First-principles data

Within hybrid DFT (HSE06), an O vacancy near the interface of amorphous Al2O3 on the (001) surface of bixbyite In2O3 (1.9 Å deep in the a-Al2O3 layer measured from interface 2, bonded to 3 Al) (remark: one site in one model; one charge is only metastable; this method missed its lab check; includes rebonding) is found to have a vertical level above valence band of bixbyite In2O3 (charge 0 to +1) of 2.19 eV, a Franck-Condon relaxation energy in charge state +1 after the vertical transition from 0 of 1.64 eV and a ΔQ between the relaxed geometries of charge states +1 and 0 of 6.9 amu^½ Å.